crystal & space group & case & theory & remark & result \\
\hline
ordered Hg$_{0.25}$Zn$_{0.75}$Se & P$\bar{4}$3m & - & r2SCAN & - & hydrogenic donor ionization energy E$_{D}$ 8.8 meV; donor Bohr radius 67.3 angstrom; static dielectric constant for point-charge screening 12.2 \\
h-DyMnO$_{3}$ & - & - & r2SCAN & 4f moments left out & net magnetic moment per magnetic atom with unconstrained spin directions 0.00 μB; μ₀M (noncollinearity allowed) 0.00 T \\
TlAl$_{16}$Sb$_{15}$O$_{48}$ & R3 & - & optB86b-vdW & - & mean atomic volume 14.1 Å^3/atom \\
PbMnTeO$_{6}$ & P312 & - & r²SCAN+U & - & magnetic moment per atom 0.00 μB/atom \\
Ni$_{2}$Bi$_{3}$ & R$\bar{3}$c & - & r2SCAN & - & crystallographic density D$_{x}$ 11.15 g cm⁻³; cohesive energy 3.20 eV atom⁻¹; electronic density of states at the Fermi level N(E$_{F}$) 0.55 per eV per atom \\
CrSi15N32 & R-3 & - & r2SCAN & - & enthalpy of formation -0.57 eV atom⁻¹ \\
ErPt$_{2}$Si & Pnma & (110) surface & r2SCAN & - & work function φ 4.25 eV \\
YCoOs & Imma & - & r2SCAN & - & magnetic moment per atom 0.00 μB/atom \\
SnGeTe2 & Pm & Li on Sn's site & a hydrogen-like model (on r²SCAN+rVV10's band mass) & a hydrogen-like estimate & acceptor charge transition level referenced to the VBM 0.00 eV; deepest defect energy level (above the VBM or below the CBM, whichever is closer) 0.00 eV \\
YBi$_{12}$O$_{20}$ & I23 & - & r2SCAN & - & magnetic moment per atom 0.00 μB/atom \\
half-Heusler MgCuBi & F$\bar{4}$3m & - & PBEsol & - & crystallographic density D$_{x}$ 7.75 g cm⁻³; energy above the lowest-energy combination of other phases 0 meV atom⁻¹; electronic density of states at the Fermi level N(E$_{F}$) 0.18 per eV per atom \\
Pb$_{15}$Zr$_{16}$TaO$_{48}$ & P1 & - & r2SCAN & - & enthalpy of formation -2.68 eV atom⁻¹ \\